{"compound": "monoclinic Ba₂SO₅", "space_group": "C2", "method": "MACE-MPA-0 (machine-learned potential)", "max. Γ phonon freq. (computed cell) [cm-1]": 812.7}
{"compound": "SrCa3Zr4O12", "space_group": "P-42m", "method": "MACE-MPA-0+D3(BJ) (machine-learned potential)", "max. Γ phonon freq. (computed cell) [cm-1]": 817.6}
{"compound": "Ba3SrCa2Tc2O12", "space_group": "P-4", "method": "SevenNet-0 (machine-learned potential)", "max. Γ phonon freq. (computed cell) [cm-1]": 740.0, "energy relative to the composition-weighted average of Ba₂CaTcO₆ and Sr₂CaTcO₆ in their I4/m forms [meV per atom]": 6.841}
{"compound": "orthorhombic ordered In₀.₇₅Ga₀.₂₅Sb", "space_group": "Amm2", "method": "GGA-PBEsol", "max. Γ phonon freq. (computed cell) [cm-1]": 202.2}
{"compound": "monoclinic Cd₅Pb₃Sn₂Se₄Te₆", "space_group": "C2", "method": "PET-OMAD-S (machine-learned potential)", "max. Γ phonon freq. (computed cell) [cm-1]": 139.7}
{"compound": "monoclinic Na₄NiPdCr₂F₁₄", "space_group": "C2/m", "method": "PET-OMat-S (machine-learned potential)", "max. Γ phonon freq. (computed cell) [cm-1]": 561.9, "energy relative to the composition-weighted average of Na₂NiCrF₇ and Na₂PdCrF₇ in their Imma forms [meV per atom]": 0.690}
{"compound": "Mg3HgSe4", "space_group": "P-43m", "method": "WC", "max. Γ phonon freq. (computed cell) [cm-1]": 310.0, "VRH Poisson's ratio": 0.381, "polycrystalline longitudinal sound velocity [km s⁻¹]": 3.854, "polycrystalline transverse sound velocity [km s⁻¹]": 1.689, "θD from the mean sound velocity [K]": 188.7}
{"compound": "Sr2TaTiNi2As4", "space_group": "C222", "method": "MACE-MPA-0 (machine-learned potential)", "max. Γ phonon freq. (computed cell) [cm-1]": 242.3, "energy relative to the composition-weighted average of SrTaNiAs₂ and SrTiNiAs₂ in their I4̄m2 forms [meV per atom]": 1.714}
{"compound": "monoclinic Eu₂Ca₄Sn₅Pb₃", "space_group": "C2", "method": "MACE-MPA-0 (machine-learned potential)", "max. Γ phonon freq. (computed cell) [cm-1]": 162.0, "energy relative to the composition-weighted average of EuCa₂Sn₄ and EuCa₂Pb₄ in their Immm forms [meV per atom]": 5.227}
{"compound": "orthorhombic LaGd₂Al₃F₁₈", "space_group": "Immm", "method": "r2SCAN meta-GGA", "max. Γ phonon freq. (computed cell) [cm-1]": 670.5, "largest on-site spin moment [μ_B]": 6.913, "energy relative to the composition-weighted average of LaAlF₆ and GdAlF₆ in their Fm3̄m forms [meV per atom]": 3.111}
{"compound": "cubic MnFe₃Au₈Zn₄", "space_group": "Pm3̄m", "method": "MACE-MPA-0 (machine-learned potential)", "max. Γ phonon freq. (computed cell) [cm-1]": 178.5, "energy relative to the composition-weighted average of MnAu₂Zn and FeAu₂Zn in their Fm3̄m forms [meV per atom]": -7.334}
{"compound": "rhombohedral GeSb₃", "space_group": "R3̄m", "method": "HSE06 hybrid DFT", "max. Γ phonon freq. (computed cell) [cm-1]": 173.1}